Calculated properties

formula; symmetry; system; functional; remark; result
CuPt4Se8; R-3m; Pt(i)^{×}, calculated in a cell of 26 atoms; r²SCAN; -; maximum host-atom displacement Δr_max 0.432 Å
Br2I2In2Sn; C2/m; -; GGA-PBEsol; without LO-TO splitting; top zone-centre optical mode 119 cm⁻¹
Mg2Sc2Zr; Fmmm; -; GGA-PBEsol; -; electronic density of states near the Fermi level (within about 0.4 eV) 0.902 states/eV per atom
(001) BaGe6Ir4 surface; I-42m; film thickness 13.4 Å; HSE; doubtful: it includes the strain energy of another functional's geometry; E_surf 1.11 J m⁻²